Simulation summary

HF-modified H:Si(100)-(2×1) (3.4 added HF/nm², originally one H per dimer atom), recoil ejection of F from the surface, single trajectory, topmost F bonded to 1 surface Si atom and given 5.929 eV of kinetic energy along the outward normal, 1.18 nm² supercell, T = 0 K
functional: r²SCAN molecular dynamics
remark: may be off, as the trajectory didn't conserve energy well
PE gain (t = 7.23 fs): 1.32 eV
PE gain (t = 15.85 fs): 2.77 eV
PE gain (t = 29.35 fs): 3.63 eV
PE gain (t = 113.35 fs): 4.56 eV

initially clean Mo(100) surface with S at a coverage of 2.5 × 10¹⁴ cm⁻², recoil ejection of Mo from the surface, kick along the outward normal to Mo, 9 Mo-Mo and 1 Mo-S bonds to the surface, 0.98 Å below the highest atom, 0.79 nm² cell at 0 K, one trajectory at 7.046 eV recoil
functional: r²SCAN molecular dynamics
PE gain (t = 15.13 fs): 1.18 eV
PE gain (t = 31.7 fs): 2.48 eV
PE gain (t = 47.5 fs): 3.43 eV
PE gain (t = 69.68 fs): 4.43 eV
PE gain (t = 95.03 fs): 5.15 eV
PE gain (t = 124.76 fs): 5.61 eV

TiN(100) with each replaced N exchanged for 2 O, 8.4 per nm², starting from the bare surface, recoil ejection of O from the surface, individual trajectory of oxygen recoiling perpendicularly outward from 0.21 Å below the slab's highest atom, initial kinetic energy 11.51 eV, 3 O–Ti bonds to the surface, 0 K, 0.71 nm² cell
functional: r²SCAN molecular dynamics
PE gain (t = 4.63 fs): 0.93 eV
PE gain (t = 9.63 fs): 3.03 eV
PE gain (t = 14.37 fs): 4.89 eV
PE gain (t = 21.11 fs): 6.48 eV
PE gain (t = 29.07 fs): 7.56 eV
PE gain (t = 38.3 fs): 8.53 eV

reconstructed clean monoclinic HfO2(001) in which each replaced O then gave way to 2 F, at 5.7 per nm², recoil ejection of HfF from the surface, single trajectory, 12.41 eV kick to the whole HfF group along the outward normal (3 Hf-O and 3 Hf-F surface bonds, Hf 1.69 Å below the topmost atom), 1.06 nm² surface cell at 0 K
functional: r²SCAN molecular dynamics
remark: may be off, as the trajectory didn't conserve energy well
PE gain (t = 183.32 fs): 8.34 eV
PE gain (t = 240.32 fs): 9.49 eV
PE gain (t = 306.18 fs): 9.53 eV